Calculated properties

[harmonic free energies on optB88-vdW//rev-vdW-DF2] AlF overlayer on Ir(100), 1.19 nm² of surface per periodic cell (remark: not checked against measurements; rough, and ignores reactions; a lower bound, as no denser layer was counted): equilibrium coverage (200 °C, under 10 Pa of AlF) = 13.4 per nm², equilibrium coverage (300 °C, under 10 Pa of AlF) = 13.4 per nm², equilibrium coverage (400 °C, under 10 Pa of AlF) = 13.4 per nm²